Computed values

[HSE06 ΔSCF on r2SCAN+rVV10 geometries] bare amorphous InGaZnO4 substrate, O atom (in C5HF6O2; bonded to C, and to Zn of the surface) of reacted hexafluoroacetylacetone (enol) (split into C5HF6O2 (on In and Zn) and H (on O)), coverage = 0.86/nm2 (remark: its lab check passed, but had no case like this; one small patch, and a learned potential made the glass; other products may be lower): O 1s XPS binding energy referred to the vacuum level of the surface before adsorption and calibrated to a single measured peak = 538.35 eV, ΔEB(O 1s) relative to the substrate line = 2.31 eV